r²SCAN+rVV10 run on isolated W adatom on Al(111) under 3% biaxial tensile strain (remark: functionals disagree on its spin) finished: nearest-neighbour distance to Al at the preferred adsorption site = 2.42 Å, height above the topmost atom of the clean surface at the most stable adsorption site = 1.14 Å, absolute Hirshfeld spin moment of the adatom at its most stable site = 1.02 Bohr magnetons